At the PET-OMAD-S (machine-learned potential) level, Ti6CN5 (No. 12) shows an arithmetic mean of the Voigt and Reuss shear moduli of 178.9 GPa, a VRH Young's modulus of 443.2 GPa, an isotropic Poisson ratio (VRH) of 0.239, a polycrystalline longitudinal sound velocity of 9.780 km/s, an isotropic aggregate VS of 5.728 km/s and an elastic-constant Debye temperature TD of 896.8 K.
At the DFT-LDA level, YAlN2 (No. 187) shows an arithmetic mean of the Voigt and Reuss shear moduli of 56.12 GPa, a VRH Young's modulus of 150.9 GPa, a C11 of 214.0 GPa, a C12 of 181.1 GPa and a C13 of 87.05 GPa.
At the PET-OMAD-S (machine-learned potential) level, InAl2P3 (Imm2) shows an arithmetic mean of the Voigt and Reuss shear moduli of 36.55 GPa and a VRH Young's modulus of 94.54 GPa.
At the MACE-MPA-0 (machine-learned potential) level, Pt4FeAl3 (No. 156) shows an arithmetic mean of the Voigt and Reuss shear moduli of 50.73 GPa, a VRH Young's modulus of 138.2 GPa, a C11 of 209.6 GPa, a C12 of 133.0 GPa, a C13 of 130.8 GPa and a C33 of 328.8 GPa.
At the PET-OMat-S (machine-learned potential) level, KFeTe2 (No. 15) shows an arithmetic mean of the Voigt and Reuss shear moduli of 5.20 GPa, a VRH Young's modulus of 13.84 GPa, an isotropic Poisson ratio (VRH) of 0.331, a polycrystalline longitudinal sound velocity of 2.164 km/s, an isotropic aggregate VS of 1.089 km/s and an elastic-constant Debye temperature TD of 113.2 K.
According to SevenNet-l3i5+D3(BJ) (machine-learned potential), ordered Sn0.5Ge0.5Sb2Se4 (No. 1) has an arithmetic mean of the Voigt and Reuss shear moduli of 13.39 GPa and a VRH Young's modulus of 35.16 GPa.
At the PET-OMat-S (machine-learned potential) level, IrNi3Si4 (No. 6) shows an arithmetic mean of the Voigt and Reuss shear moduli of 74.03 GPa, a VRH Young's modulus of 194.8 GPa, an isotropic Poisson ratio (VRH) of 0.316, a polycrystalline longitudinal sound velocity of 5.946 km/s, an isotropic aggregate VS of 3.087 km/s and an elastic-constant Debye temperature TD of 439.2 K.
At the r²SCAN+D3(BJ)-ATM level, Al3P2As (No. 44) shows an arithmetic mean of the Voigt and Reuss shear moduli of 49.52 GPa, a VRH Young's modulus of 125.0 GPa, an isotropic Poisson ratio (VRH) of 0.262, a hardness (Vickers, empirical estimate) of 7.478 GPa and a polycrystalline longitudinal sound velocity of 7.329 km/s.